DFT results

hybrid DFT (HSE06) gives the V_Mg-V_Mg complex in magnesia (charge -2, spin 1, about D2h symmetry, nucleus: Mg with 6 O at 2.01 to 2.16 Å, 2.04 Å from the atom with the most spin, mean of 4 alike) a CQ(²⁵Mg) of -2.63 MHz, a ηQ of 0.38, an atomic spin population (Voronoi partitioning) of 0.001 electrons, an atomic s spin population ρs (PAW sphere) of -0.001 electrons and an integrated d spin density inside the atomic PAW sphere of 0.001 electrons.